Calculated properties

According to r2SCAN+rVV10, NiFeO2F (Pnma) has a formation energy of -1.69 eV/atom.